DFT results

Calculations on Sn₃As₂SeS₅ (P1, triclinic) (-0.5% biaxial strain in the (010) plane) with PET-OMAD-S (machine-learned potential) yield an atomic volume of 25 Å³ per atom.
Experiment gives BeO (bromellite, P63mc) a band gap of 10.2 eV. With N12, we obtain for beryllium monoxide (BeO) (P4₂/mnm, tetragonal) a theoretical band-gap energy of 7.6 eV.
Calculations on LaPd4Zn (Cmmm) with PET-OMat-S (machine-learned potential) yield an incompressibility of 115 GPa.
With LDA (VWN), we obtain for VTaCSe2 (P3m1) a N(E) within ~0.2 eV of E_F of 0.226 states/eV per atom.
With PET-MAD-S 1.6 (machine-learned potential), we obtain for BaPb₄SnS₆ (C2/m, monoclinic) a transverse acoustic velocity v_T in polycrystalline form of 1.950 km s⁻¹ and a Debye temperature (elastic) of 214.3 K.
Calculations on FePt₂Cd (P4/mmm, tetragonal) with HISS yield an atomic volume of 16 Å³ per atom.
Calculations on ordered TiSe₁.₂₅Te₀.₇₅ (P3m1, trigonal) with rVV10 yield a formation enthalpy of -0.8 eV atom⁻¹.
With r²SCAN, we obtain for KPd₂H (Fd3̄m, cubic) a crystal density of 6.104 g/cm3, an average distance from each atom to its closest neighbor of 2.180 Å, an a of 8.196 Å and a ⟨d⟩ from the K site to its 20 NNs of 3.458 Å.
Calculations on SrCo2In2 (I4/mmm) with HSE06 (remark: without LO-TO splitting) yield a highest Γ-point phonon frequency of 246 cm⁻¹.
With PBEsol+SOC, we obtain for MnPbO₃ (R3̄, rhombohedral) a largest local spin magnetic moment μ_spin of 2.602 Bohr magnetons and a maximum absolute site-resolved orbital moment m_orb of 0.030 Bohr magnetons.
Calculations on Ge2SO3 (Cm) with LDA yield a m_h* (harmonic average over directions) of 0.476 m_e.
With r²SCAN, we obtain for Ta₃V₂CN₄ (P3m1, trigonal) a formation enthalpy of -1.1 eV atom⁻¹.